First-principles data

AM05 predicts that Cd2Hg3Se2TeS2 in Pm has a theoretical Eg of 0.00 eV. Experimentally, bulk ZnAu (CsCl type, Pm-3m) has a band gap of 0 eV (a metal, no gap). HSE predicts that the ZnAu(0 0 1) surface in P2_13 (7.5 Å film) has a theoretical Eg of 0.00 eV. r²SCAN+D3(BJ) predicts that ScAsS3 in P2_1/m has a theoretical Eg of 0.94 eV. r²SCAN predicts that the (010) surface of MnRh3Pt in P21/m (7.6 Å film) (remark: not the ground state; doubtful) has a theoretical Eg of 0.00 eV. r²SCAN predicts that Sn3InAl4Cu4Sc4 in Immm has a theoretical Eg of 0.00 eV. HSE predicts that a slab model of the (100) surface of AlCu8 (about 8 Å thick ({110} on the underlying cubic axes), with Ag for the outermost Cu) has a theoretical Eg of 0.00 eV. HISS predicts that the (100) surface of BaCrS2 in P4/nmm (9.1 Å film) (remark: doubtful) has a theoretical Eg of 1.46 eV. HSE12 predicts that the CuAgLa2(0 1 0) surface in Pmn2_1 (22.4 Å film) has a theoretical Eg of 0.00 eV. HSE gives the Pd2PtHf(0 0 1) surface in Cmcm (4.6 Å film) a theoretical Eg of 0.00 eV. GGA-PBEsol predicts that the RuLa2Si(11-20) surface in R3m (10.4 Å film) has a theoretical Eg of 0.00 eV. vdW-DF gives Ni2Sc2Se7 in Fd-3m a theoretical Eg of 0.00 eV. HISS predicts that the CrWNb2C2(1 1 0) surface in P4mm (11.1 Å film) has a theoretical Eg of 0.00 eV. HSE12s predicts that Sc6SbSe5 in C2/m has a theoretical Eg of 0.00 eV. PBEsol+DMFT predicts that V2Ga2O7 in C2/m has a theoretical Eg of 0.00 eV. GGA-PBEsol predicts that GaAl2In2As4Sb in Imm2 has a theoretical Eg of 0.44 eV. GGA-PBEsol gives the AgAu2Mn(1 0 0) surface in I-4m2 (8.0 Å film) a theoretical Eg of 0.00 eV.